First-principles data

C35H27N3O2 (C2) | r²SCAN+rVV10 | average Bader volume of C: 10.5 Å^3 | average Bader volume of H: 6.6 Å^3 | average Bader volume of O: 13.2 Å^3 | average Bader volume of N: 15.7 Å^3
Ag3Bi2SnTe6 (C2/m) | r²SCAN+rVV10 | average Bader volume of Ag: 20.6 Å^3 | average Bader volume of Bi: 26.6 Å^3 | average Bader volume of Sn: 24.2 Å^3 | average Bader volume of Te: 33.6 Å^3
ordered TlBr0.4Cl0.6 (C2/m) | r²SCAN+rVV10 | average Bader volume of Tl: 31.8 Å^3 | average Bader volume of Br: 38.4 Å^3 | average Bader volume of Cl: 32.1 Å^3
Mg2CuIn (P63/mmc) | r2SCAN meta-GGA | average Bader volume of Mg: 7.7 Å^3 | average Bader volume of Cu: 30.6 Å^3 | average Bader volume of In: 30.6 Å^3
Rb2Si2O5 (rubidium disilicate) (C2/c) | r2SCAN meta-GGA | average Bader volume of Rb: 28.1 Å^3 | average Bader volume of Si: 2.8 Å^3 | average Bader volume of O: 18.9 Å^3
Y2Ni5Si3 (Ibam) | r2SCAN meta-GGA | average Bader volume of Y: 14.2 Å^3 | average Bader volume of Ni: 14.7 Å^3 | average Bader volume of Si: 14.8 Å^3
GeO (Pmn21) | r²SCAN+rVV10 | average Bader volume of Ge: 17.4 Å^3 | average Bader volume of O: 13.2 Å^3
ordered Na0.75Li0.25I (Cmmm) | r²SCAN+rVV10 | average Bader volume of Na: 10.0 Å^3 | average Bader volume of Li: 4.5 Å^3 | average Bader volume of I: 53.8 Å^3
BaTb2S4 (Pnma) | r²SCAN+rVV10 | average Bader volume of Ba: 25.7 Å^3 | average Bader volume of Tb: 16.2 Å^3 | average Bader volume of S: 30.3 Å^3
RbTlS2 (I4/mcm) | r²SCAN+rVV10 | average Bader volume of Rb: 25.0 Å^3 | average Bader volume of Tl: 23.0 Å^3 | average Bader volume of S: 31.0 Å^3
Li6GeI8 (Fm-3m) | r²SCAN+rVV10 | average Bader volume of Li: 4.2 Å^3 | average Bader volume of Ge: 18.9 Å^3 | average Bader volume of I: 47.8 Å^3
W2Mo (Fmmm) | r2SCAN meta-GGA | average Bader volume of W: 16.2 Å^3 | average Bader volume of Mo: 15.1 Å^3
K2Hf2S5 (C2/c) | r²SCAN+rVV10 | average Bader volume of K: 20.7 Å^3 | average Bader volume of Hf: 13.7 Å^3 | average Bader volume of S: 32.7 Å^3
CaMg14VO16 (P4/mmm) | r²SCAN+U | average Bader volume of Ca: 9.7 Å^3 | average Bader volume of Mg: 4.6 Å^3 | average Bader volume of V: 9.5 Å^3 | average Bader volume of O: 14.2 Å^3
Nb6Mo5Si (Immm) | r2SCAN meta-GGA | average Bader volume of Nb: 14.9 Å^3 | average Bader volume of Mo: 18.1 Å^3 | average Bader volume of Si: 18.4 Å^3
MgCo2Ga3 (Cmcm) | r2SCAN meta-GGA | average Bader volume of Mg: 7.0 Å^3 | average Bader volume of Co: 16.7 Å^3 | average Bader volume of Ga: 17.1 Å^3
Ba2CdThS5 (Cmc21) | r²SCAN+rVV10 | average Bader volume of Ba: 26.3 Å^3 | average Bader volume of Cd: 19.3 Å^3 | average Bader volume of Th: 21.0 Å^3 | average Bader volume of S: 30.3 Å^3
MgNi(OH)2Cl2 (P3m1) | r²SCAN+U+rVV10 | average Bader volume of Mg: 5.0 Å^3 | average Bader volume of Ni: 9.8 Å^3 | average Bader volume of O: 15.6 Å^3 | average Bader volume of H: 2.2 Å^3 | average Bader volume of Cl: 24.1 Å^3
Ni2PtIn (I-4m2) | r2SCAN meta-GGA | average Bader volume of Ni: 11.7 Å^3 | average Bader volume of Pt: 18.9 Å^3 | average Bader volume of In: 13.8 Å^3
K2CoO3 (Cmcm) | r²SCAN+U | average Bader volume of K: 18.2 Å^3 | average Bader volume of Co: 8.1 Å^3 | average Bader volume of O: 15.1 Å^3
KLiBiF6 (P-31c) | r2SCAN meta-GGA | average Bader volume of K: 20.8 Å^3 | average Bader volume of Li: 3.0 Å^3 | average Bader volume of Bi: 15.0 Å^3 | average Bader volume of F: 17.6 Å^3
TmMn4Al8 (I4/mmm) | r2SCAN meta-GGA | average Bader volume of Tm: 15.8 Å^3 | average Bader volume of Mn: 18.6 Å^3 | average Bader volume of Al: 13.6 Å^3
TiFe2Rh (F-43m) | r2SCAN meta-GGA | average Bader volume of Ti: 9.2 Å^3 | average Bader volume of Fe: 12.6 Å^3 | average Bader volume of Rh: 18.5 Å^3
NaAg3Br4 (I-42m) | r²SCAN+rVV10 | average Bader volume of Na: 10.5 Å^3 | average Bader volume of Ag: 25.3 Å^3 | average Bader volume of Br: 39.4 Å^3